Simulation summary

Ti (#194), point defect S$_\text{i}$, S absorbed from S$_{2}$ gas into its preferred site, coordinated to 6 Ti by r2SCAN (remark: not checked against measurements) → solution energy (without zero-point energy) -2.67 eV, solution energy (with zero-point energy) -2.62 eV